DFT results

NiRh3 (I4/mmm) | DFT (PBEsol) | incompressibility 271 GPa